## LaFe$_2$Si$_2$ (lanthanum iron silicide) (I4/mmm, no. 139)
r2SCAN meta-GGA results
magnetization: 0.00 T
magnitude of the spin polarization at the Fermi level: 0.00 %
energy gain of the FM state over the most stable alternative spin configuration: -12 meV per magnetic atom

## intermetallic UNi$_4$In (F$\bar{4}$3m, no. 216)
r2SCAN meta-GGA results
remark: the magnetic order is undecided
magnetization: 0.00 T
magnitude of the spin polarization at the Fermi level: 0.00 %
energy gain of the FM state over the most stable alternative spin configuration: -1 meV per magnetic atom

## intermetallic MnPd$_6$Bi (Fm$\bar{3}$m, no. 225)
r2SCAN meta-GGA results
magnetization: 0.00 T
magnitude of the spin polarization at the Fermi level: 0.00 %